DFT results

When a nearest-neighbor C_O–Cuᵢ pair in monoclinic hafnium oxide (P2₁/c) (charge 0, spin 1/2, on the O site with 4 Hf at a mean 2.20 Å, about C1 symmetry, nucleus: Hf with 6 O at 2.04 to 2.25 Å and 1 C at 2.33 Å, 2.33 Å from the atom with the most spin) is calculated with DD-PBE0 on HSE06 geometries (remark: hardly checked against measurements for such a metal; the isotropic part lacks core polarization), the ¹⁷⁷Hf isotropic hyperfine parameter a_iso is 92.1 MHz and the ¹⁷⁷Hf anisotropic hyperfine parameter b (A∥ = a + 2b) is 13.6 MHz.